the study of doping limits (r²SCAN, against HSE06's band edges) run on pyrochlore lutetium stannate finished: n-type doping limit below the conduction-band bottom = 0.45 eV, p-type doping limit above the valence-band top = 1.14 eV, lower doping limit = 0.45 eV
the study of doping limits (r²SCAN+rVV10, against HSE06's band edges) run on orthorhombic Na3AlP2 (Ibam, orthorhombic) finished: n-type doping limit below the conduction-band bottom = -0.05 eV, p-type doping limit above the valence-band top = 0.37 eV, lower doping limit = -0.05 eV
the study of doping limits (r²SCAN, against HSE06's band edges) run on tetragonal CsSrP (P4/nmm, tetragonal) finished: n-type doping limit below the conduction-band bottom = -0.25 eV
the study of doping limits (r²SCAN, against HSE06's band edges) run on orthorhombic ScSF (Cmcm, orthorhombic) finished: n-type doping limit below the conduction-band bottom = -0.05 eV, p-type doping limit above the valence-band top = 0.98 eV